At the r2SCAN level, Mg$_2$Ir$_2$Ga in Immm shows a shear modulus μ of 52.9 GPa, an E of 140 GPa, a Poisson ratio (ν) of 0.32, a density of 9.90 g/cm³, a modulus of hydrostatic compression of 116 GPa and a universal elastic anisotropy (A$_U$) of 0.76.
At the r2SCAN level, YRhIn$_4$ in Cmcm shows a mean Bader charge on yttrium atoms of 1.63 e, a mean Bader charge on rhodium atoms of -1.21 e and a mean Bader charge on indium atoms of -0.11 e.